Calculated properties

Cs3In2BiAs2 (space group Cmce, no. 64), (001) surface plane | r2SCAN+rVV10 | ionization energy: 1.97 eV
AgIr3S6 (space group C2/m) | HSE06 hybrid DFT (remark: without LO-TO splitting) | top zone-centre optical mode: 456 1/cm
Bi4In6Ga6O21 (space group Cm, no. 8) | r2SCAN meta-GGA | magnetic moment: 0.00 μB/atom
La4GeI5 (space group C2/m, no. 12) | r2SCAN+rVV10, for the best-conducting or the mean polarisation (remark: above a zero of ε1 at 1.30 eV that is too damped to count) | energy ħω_pl of the lowest plasma resonance (highest-conductivity or mean polarisation): 14.04 eV
BiFeO4 (space group I41md) | r2SCAN+U | magnetic moment: 0.00 μB/atom
ZnBeTe2 (space group P-4m2, no. 115) | r2SCAN meta-GGA | shear modulus μ: 32 GPa | Young's modulus (Y): 81 GPa
Pd5Au7 (space group Imm2) | r2SCAN meta-GGA | ρ: 16.15 g/cc | energy relative to competing phases: 3 meV per atom | E_coh per atom: 3.81 eV/atom | DOS at EF: 0.31 per eV per atom
rhombohedral LaGaO3 (space group R-3c, no. 167) | r2SCANh | high-frequency dielectric constant: 4.38 | min ω_opt(Γ): 45 1/cm | highest phonon frequency at Γ with the non-analytical term correction: 734 1/cm
Fe2Rh (space group I4/mmm), (211) surface | r2SCAN meta-GGA | work function Φ: 4.14 eV
Zr4N4SeBr2 (space group R-3m, no. 166) | r2SCAN+D4 | ρ: 5.77 g/cc | energy relative to competing phases: 6 meV per atom
Be2PH (space group Pmc21) | r2SCAN+rVV10 | magnetic moment: 0.00 μB/atom
AlOF (space group Cmmm, no. 65) | TASK | computed offset of the lowest direct gap above the band gap from the TASK meta-GGA: 0.31 eV
CdAs2 (space group Pna21) | HSE06 hybrid DFT | computed direct gap Eg^dir: 1.65 eV
Rb5AlO4 (space group P2_1/c, no. 14), temperature: 300 | r2SCAN meta-GGA | Tr(κL)/3 of the isotopically pure material at room temperature (BTE, r2SCAN functional): 0.59 W/(m K) | four-phonon scattering fraction for heat-carrying modes at room temperature from the Boltzmann transport equation with r2SCAN: 13.8 % | MFP below which phonons contribute 50% of κ_lat at room temperature (r²SCAN, BTE): 5.8 nm
PtSnS (space group Pca2_1, no. 29) | r2SCAN meta-GGA | average volume per atom: 19.5 Å^3/atom
SrOs3RhB4 (space group P-1, no. 2) | Meep, on r2SCAN | WGP extinction ratio at 365 nm: 38.3 dB | wire-grid polarizer transmittance at 365 nm: 63 %
Tm2Re3Os (space group P63/mmc) | r2SCAN meta-GGA | average volume per atom: 17.9 Å^3/atom
AlSnO2(BO3) (space group Cmc21) | r2SCAN meta-GGA | ρ: 4.84 g/cc | energy relative to competing phases: 203 meV per atom | E_coh per atom: 5.72 eV/atom
Mg4V6N12Te (space group I-43m, no. 217) | derived from first-order quasi-harmonic phonons in HSE06 (with r2SCAN's k-mesh correction) | HSE06 thermoelastic relaxation strength Δ at room temperature: 1.51 parts per thousand
PbMnSBr2 (space group Cmcm) | r2SCAN+U+rVV10 | E_f: -1.06 eV/atom
SiO2 (space group P4_2/n, no. 86) | r2SCAN meta-GGA | E_f: -2.90 eV/atom; vs measured: SiO2 (alpha quartz, P3121): formation enthalpy -910.7 kJ/mol (single crystal, 298.15 K)
Cu6Zn2Al (space group Immm, no. 71), spin-orbit: if heavy | r2SCAN meta-GGA | electrical resistivity due to phonon scattering at room temperature in the direction of highest conductivity (r²SCAN plus any spin-orbit coupling correction): 3.72 uOhm cm | ratio of worst-direction to best-direction resistivity in r2SCAN, after any SOC correction: 1.07 | ρph(77 K) from Ziman's formula (r2SCAN, with any SOC correction): 0.62 uOhm cm | temperature coefficient of the phonon-limited resistivity at room temperature (r2SCAN, with any spin-orbit correction): 0.361 % per K | τ_Drude (300 K, r2SCAN, SOC-corrected where applicable): 16.2 fs | plasma frequency ωp (r²SCAN, with any spin-orbit correction): 8.88 eV
rock-salt TmS | r2SCAN+rVV10 | average volume per atom: 19.5 Å^3/atom
Ba4Al6WO16 (space group I-4m2, no. 119) | r2SCAN meta-GGA | E_f: -3.23 eV/atom